First-principles data

Crystal	Space group	Theory	⟨d⟩ from the Sr site to its 5 NNs [Å]
Sr2BiNbO6	C2/m	r2SCAN	2.567